PbSnS2, sheet, -0.75% biaxial strain in its plane / DFT (PBE) (remark: doubtful) / conduction band minimum below the vacuum level 3.29 eV
ordered Sn0.5Ge0.5Se0.5Te0.5, isolated sheet, +1.6% uniaxial strain in its plane, at right angles to a shortest lattice vector / DFT-LDA (remark: doubtful) / conduction band minimum below the vacuum level 3.60 eV
bismuth(III) telluride (Bi2Te3), isolated sheet / DFT (PBE) / conduction band minimum below the vacuum level 4.54 eV
zirconium(IV) sulfide (ZrS2), isolated sheet / SCAN / conduction band minimum below the vacuum level 5.27 eV
ordered AlTe0.25Se0.5S0.25, isolated sheet, +1.5% biaxial strain in its plane / PBE+D3(BJ) (remark: doubtful) / conduction band minimum below the vacuum level 3.90 eV
SnSSe, isolated sheet / r2SCAN meta-GGA (remark: doubtful) / conduction band minimum below the vacuum level 5.77 eV
NbAlAs2Br2, isolated sheet, +0.8% biaxial strain in its plane / HSE06@PBE (remark: doubtful) / conduction band minimum below the vacuum level 4.51 eV
ordered GaSe0.5S0.5, isolated sheet, +4% biaxial strain in its plane / vdW-DF-cx (remark: doubtful) / conduction band minimum below the vacuum level 4.65 eV
TiW2S5Se, isolated sheet / r2SCAN+rVV10 (remark: doubtful) / conduction band minimum below the vacuum level 5.82 eV
GeSb2S4, isolated sheet / HSE06 hybrid DFT (remark: doubtful) / conduction band minimum below the vacuum level 5.52 eV
ordered W0.5Mo0.5O3, isolated sheet / r2SCAN meta-GGA (remark: doubtful) / conduction band minimum below the vacuum level 7.79 eV
Sb2SeTe2, isolated sheet, +2.25% biaxial strain in its plane / DFT-LDA (remark: doubtful) / conduction band minimum below the vacuum level 5.11 eV
In2TeSe, sheet, +1% biaxial strain in its plane / DFT (PBE) (remark: doubtful) / conduction band minimum below the vacuum level 4.40 eV
Sb3GaSe4Te2, isolated sheet, -0.5% biaxial strain in its plane / DFT (PBEsol) (remark: doubtful) / conduction band minimum below the vacuum level 4.67 eV
In3GaSe3S, sheet, +2.4% biaxial strain in its plane / vdW-DF2 (remark: doubtful) / conduction band minimum below the vacuum level 4.90 eV
vanadium rhenium sulfide (VReS4), isolated sheet, +3% uniaxial strain along a shortest lattice vector / r2SCAN meta-GGA / conduction band minimum below the vacuum level 4.82 eV
ordered MoSe1.5Te0.5, isolated sheet / DFT (PBEsol) (remark: doubtful) / conduction band minimum below the vacuum level 3.73 eV
Sb2S3, sheet, -0.5% biaxial strain in its plane / SCAN / conduction band minimum below the vacuum level 5.02 eV
ZnSnBr6, sheet, on the lattice of ZnGeBr6 / HSE06@PBE / conduction band minimum below the vacuum level 4.60 eV
lead(II) selenide (PbSe), isolated sheet / DFT-LDA / conduction band minimum below the vacuum level 3.48 eV
ordered W0.5Mo0.5S2, isolated sheet, +1% uniaxial strain in its plane, at right angles to a shortest lattice vector / vdW-DF-cx / conduction band minimum below the vacuum level 4.32 eV
GeSSe, sheet, +3% biaxial strain in its plane / DFT (PBE) (remark: doubtful) / conduction band minimum below the vacuum level 6.10 eV
Bi5SbSeTe8, isolated sheet / DFT-LDA / conduction band minimum below the vacuum level 4.71 eV
GeSnSe4, sheet, +1.6% biaxial strain in its plane / DFT (PBE) / conduction band minimum below the vacuum level 5.62 eV